We ran rev-vdW-DF2//r²SCAN+rVV10 on a neutral Ge atom on Si's site in clean Si(001)-2×1, with its top layer of Sb (2.36 nm² cell) (remark: r2SCAN+rVV10 missed its lab check) and found that its second-layer (first subsurface layer) segregation energy, referenced to the ninth layer, negative if favourable is -0.07 eV, its layer-9-to-layer-3 segregation energy, inter-row position, negative values favour segregation is -0.04 eV, its segregation energy from the ninth to the fourth atomic layer (between the dimer rows), negative if favourable is -0.04 eV, its segregation energy from layer 9 to layer 4 (beneath a dimer row), negative if favorable is 0.02 eV and its ΔE_seg (L9 → L6), <0 favourable is 0.00 eV.
We ran ωB97X-D3(BJ) on the gas-phase silylation TaCl5 + Si2H6 → Ta(SiH3)Cl4 + SiH3Cl and found that its d(Ta-Cl) for the reacting bond of reactant 1 is 2.27 Å, its BO_Mayer(Ta–Cl) of the reacting bond in reactant 1 is 1.22, its q_Hirshfeld(Ta) in the first reactant is 0.61 e, its length of the Si-Si bond of the second reactant that undergoes reaction is 2.33 Å, its Si-Si Mayer bond order (reacting bond, second reactant) is 0.95 and its net atomic charge of the reacting Si in reactant 2 by Hirshfeld partitioning is 0.2 e.
When Ce-alloyed polar Pca2₁ HfO2 with Ce on 6.25% of cation sites ((001) film at +2% biaxial strain, one quasi-random Hf30Ce2O64 cell) is calculated with r²SCAN+rVV10, the average QTAIM atomic charge of Ce is 2.42 e, the average QTAIM atomic charge of Hf is 2.74 e and the average QTAIM atomic charge of O is -1.36 e.
When the etch step XeF2(g) → F (on 1 Al) + XeF (on 1 Al) (XeF2 breaking its Xe-F bond) on uncovered Al(111) surface (1.10 nm² cell) is calculated with RPBE//r²SCAN+rVV10 (remark: not checked against measurements), the energy change from the separated reactants to the product is -2.68 eV.
We ran ωB97X-D3(BJ) on gaseous Ir(dmae) (name: (2-dimethylaminoethoxo)iridium) and found that its Ir–O distance is 1.938 Å, its Ir–N distance is 2.022 Å and its N–Ir–O interatomic angle is 87 °.
We ran r2SCAN on interstitial N in β-gallium sesquioxide (C2/m) (net spin 1 μB at charge 0 and 0 μB at charge -1, in a metastable form at charge -1) (remark: this method missed its lab check) and found that its acceptor ionization energy (0/−1) is 2.91 eV and its trap depth Ec − Et (0/−1) is 0.12 eV.
We ran rev-vdW-DF2 on SiH2(NEt2)2 adsorbed on Ru(0001), with a full layer of H in fcc hollows (coverage 0.63 per nm², intact) (remark: not checked against measurements; at best metastable, as a reacted form is lower in r2SCAN+rVV10) and found that its Ead (negative values indicate attraction to the surface) is -0.68 eV.
We ran CCSD(T)//ωB97X-D3(BJ) on the gas-phase dissociative ionization e⁻ + POI → PO + I⁺ + 2 e⁻ (remark: not checked against measurements) and found that its thermochemical threshold Eth(0 K) is 12.50 eV.
When aqueous [Co(NH2OH)(OH)(H2O)4]⁺ (octahedral, quartet, ligand bound by 1 amine N, protonated at O on N; ligand, in any protonation state: hydroxylamine) is calculated with B3LYP-D4/C-PCM with no outer waters, the largest harmonic vibrational wave number ν̃ is 3832 cm^-1.
We ran r²SCAN ΔSCF on r²SCAN+rVV10 geometries on a C atom (bonded to 3 H and C; one of 3 alike) of intact adsorbed (2,4-dimethylpentadienyl)(ethylcyclopentadienyl)ruthenium on bare (110)-oriented molybdenum surface (coverage 0.89 per nm²) (remark: its lab check passed, but had no case like this; partly dissociated, with a bond stretched by over 18%; the hole is probably overscreened in this small cell; a charge-transfer final state, so the main line may lie higher) and found that its C 1s XPS peak position on a Fermi-referenced binding-energy scale calibrated with one measured line is 285.94 eV.
We ran LDA on Si-doped wurtzite Al0.75Sc0.25N with Si on 6.25% of cation sites and charge-compensating vacancies on 2.08% of cation sites ((0001) film at 0% biaxial strain, one quasi-random Al32Sc12Si3N48 cell) (remark: not checked against measurements) and found that its lattice parameter a is 3.194 Å and its unit-cell dimension along the c axis is 4.938 Å.
When the gas-phase dissociative ionization e⁻ + Zn(OtBu)2 → Zn(OtBu)⁺ + OtBu + 2 e⁻ is calculated with B2GP-PLYP-D3(BJ)//ωB97X-D3(BJ) (remark: not checked against measurements), the thermochemical threshold Eth(0 K) is 11.76 eV.
When a 4-atom Cu cluster on monolayer 1T-PtSe2 (lowest flat-lying form) is calculated with r²SCAN+rVV10, the shortest Cu-Cu bond length in the cluster is 2.28 Å, the closest contact with a surface Se atom is 2.30 Å, the overall charge state of the cluster from Bader charge analysis is 0.48 e, the total Hirshfeld spin moment of the cluster is 0.0 μB and the cluster adhesion energy referenced to the unrelaxed gas-phase cluster in its supported shape (positive means bound) is 3.48 eV.
We ran harmonic transition-state theory on optB88-vdW//rev-vdW-DF2 on dissociation of H from adsorbed AlH3(N(CH3)3), leaving AlH2(N(CH3)3)* with H* also adsorbed, at W(110) (remark: the same calculation in rev-vdW-DF2 missed its lab check on barriers; it probably has a faster way to split) and found that its log10(k1/s⁻¹), forward step, T = 200 °C is 12.2, its log10(k1/s⁻¹), forward step, T = 300 °C is 12.4, its log10(k1/s⁻¹), forward step, T = 400 °C is 12.5, its log10 of the reverse rate coefficient in s⁻¹ per surface site at 300 °C, for unit coverages of the reacting species is 11.3 and its log10 of the fraction of gas-phase collisions with the surface that lead to reaction at 300 °C is 0.0.
We ran optB88-vdW//rev-vdW-DF2 on the reaction Rh(CH2CHCH2)* → Rh(CH2CCH2)* + H* on Si-terminated MnP-type RhSi(011) (axes b < a < c) (remark: the same calculation in rev-vdW-DF2 missed its lab check; the barrier may be too low, as DFT didn't follow the whole path) and found that its energy barrier for the surface reaction from the adsorbed initial state is 1.53 eV.
When the removal of one surface atom as SiBr4(g) on Si(100)-(2×1), with one H on each dimer atom, after replacing 5.1 H per nm² by Br (1.18 nm² cell) is calculated with r²SCAN+rVV10 (remark: not checked against measurements; an upper bound), the energy required for removal at the least strongly held site found, any ligands being taken from the surface is 6.41 eV.